Si2H6 on CoSi2(111), Si termination, precovered with 2.7 (Cp) per nm², surface cell area 1.49 nm² by optB88-vdW//rev-vdW-DF2 (remark: the same calculation in rev-vdW-DF2 missed its lab check on clean surfaces; the search may have missed a lower arrangement of the layer) -> E_ads (negative if bound) -0.48 eV
trisilylamine adsorbed on hydroxylated monoclinic HfO2(-111), with 2.3 terminal OH, 2.3 bridging OH and 2.3 H2O per nm², molecularly adsorbed at 0.76 per nm² by HSE06-D3//r2SCAN+rVV10 (remark: not checked against measurements) -> adsorption energy E_ads (negative = exothermic) -1.12 eV
adsorbed O3 on Ru(0001) bearing 1.3 preadsorbed 2,4-dimethylpentadienyl (dmpd) groups per nm², 1.59 nm² cell, dmpd: 2,4-dimethylpentadienyl by optB88-vdW//rev-vdW-DF2 (remark: the same calculation in rev-vdW-DF2 missed its lab check on clean surfaces; includes a transfer of charge that depends on the cell, and is probably overstated; an adsorbed state may be short-lived; only a state on top of the layer, and a chemisorbed one may have been missed; it may split as it lands) -> E_ads (negative if bound) -1.02 eV
MoOBr* on Si-terminated Mo3Si(110) precovered with 17.7 Si*/nm², surface cell area 1.35 nm² by r2SCAN+rVV10//rev-vdW-DF2 (remark: the same calculation in rev-vdW-DF2 missed its lab check on clean surfaces; the surface itself rearranges; the search may have missed a lower arrangement of the layer) -> E_ads (negative if bound) -5.41 eV, ΔE_ads relative to the clean surface (positive = weaker adsorption) -0.24 eV